Q: What does WC give for KAuGa2Te4 [I-4] (remark: doubtful: it includes the strain energy of another functional's geometry)?
A: The mixing enthalpy with respect to I-42d AuGaTe2 and I-42d KGaTe2 is 109.9 meV per atom.